| Crystal | Space group | System | Functional | Energy difference ΔE with respect to the unstrained lattice [meV per atom] | Mean in-plane normal stress in the tension-positive convention [GPa] |
|---|---|---|---|---|---|
| Au₄CaSrY₂Zn₄ | C2/m, monoclinic | (001) plane strained biaxially by +2.4%, remaining dimensions unchanged | MACE-MPA-0 (machine-learned potential) | 9.213 | 2.560 |